InGaAsBi [Pmm2, no. 25], +2.4% isotropic strain within the (100) plane; PET-MAD-S 1.6 (machine-learned potential); energy relative to the unstrained cell: 8.230 meV/atom; mean in-plane stress, positive in tension: 1.786 GPa
NbTa4C5 [R-3m, no. 166], +3% equibiaxial strain in (0001), other strain components zero; optB88-vdW; density of states within about 0.2 eV of the Fermi level: 0.374 states/eV per atom